First-principles data

| Crystal | Space group | Functional | Pressure coefficient of the HSE06 band gap [meV per GPa] | Volume deformation potential aV of the HSE06 gap [eV] |
|---|---|---|---|---|
| hexagonal CaCuAs | P6₃/mmc | HSE06, on r²SCAN's cells | 1.3 | -0.08 |